DFT results

r²SCAN ΔSCF on r²SCAN+rVV10 geometries run on Mo(110), with half a layer of O in threefold hollows (2×1), surface Mo atom (bonded to O and 10 Mo, and to 2 C of the adsorbate; 1.0 Å below the adsorbate-free surface's top heavy atom) beside intact adsorbed tricarbonyl(1,3-cyclohexadiene)ruthenium, coverage 0.89 per nm² (remark: its lab check passed, but had no case like this; a bond of the surface opens) finished: BE(Mo 3d5/2) relative to the Fermi edge with single-line experimental calibration = 228.33 eV, Mo 3d5/2 chemical shift referenced to the substrate's own Mo 3d5/2 line = 0.44 eV, initial-state term of ΔEB(Mo 3d5/2) relative to the substrate line = 0.57 eV, ΔBE_final(Mo 3d5/2) vs. substrate peak = -0.13 eV